Simulation summary

DFT (LDA) run on vacancy-compensated Sr-doped Hf0.5Zr0.5O2 (monoclinic, P21/c) with 3.12% Sr on cation sites and 1.56% vacancies on O sites, 0% biaxial strain relative to the polar phase's (001) plane, lowest-energy orientation for this phase, one Zr16Hf15SrO63 SQS cell (remark: not checked against measurements) finished: mean static relative permittivity at constant strain = 18.5, clamped out-of-plane static dielectric constant with the long axis normal to the film and the 2-fold axis in-plane = 15.5, one third of the trace of the optical dielectric tensor = 5.11, smallest principal component of the clamped static dielectric tensor = 15.2, intermediate principal component of the static permittivity tensor (clamped) = 19.7, highest principal static relative permittivity at constant strain = 20.5
DFT (LDA) run on Ti-doped monoclinic HfO2 (P21/c) with 12.5% of cation sites substituted, 0 GPa, Hf28Ti4O64 quasirandom supercell, single configuration finished: mean static relative permittivity at constant strain = 19.6, smallest principal component of the clamped static dielectric tensor = 15.3, intermediate principal component of the static permittivity tensor (clamped) = 20.7, highest principal static relative permittivity at constant strain = 22.8
r2SCAN+rVV10 run on t-ZrO2 (space group P42/nmc) co-doped with 6.25% Al and 6.25% Sc on cation sites plus 3.12% compensating V_O per O site, 0 GPa, Zr28Al2Sc2O62 quasirandom supercell, single configuration (remark: this method missed its lab check; the tetragonal cell is distorted, and is tetragonal only on average) finished: mean static relative permittivity at constant strain = 31.1, smallest principal component of the clamped static dielectric tensor = 23.8, intermediate principal component of the static permittivity tensor (clamped) = 32.5, highest principal static relative permittivity at constant strain = 36.9
DFT (r2SCAN) run on Pca2₁ HfO2 with Al on 6.25% and V on 6.25% of the cation sites, 0 GPa, Hf28Al2V2O64 quasirandom supercell, single configuration finished: mean static relative permittivity at constant strain = 30.1, static relative permittivity εr along the long axis a at constant strain = 20.3, constant-strain static dielectric constant, b-axis component = 32.7, static relative permittivity εr along the polar c-axis at constant strain = 37.2